Calculated properties

SrMnSeO6 [P312, #149]
functional: r2SCAN+U
net magnetic moment μ: 0.00 μ_B/atom